Zr2SBr2 in P6_3/mmc / r²SCAN+D4 / cell volume per atom: 22 A^3/atom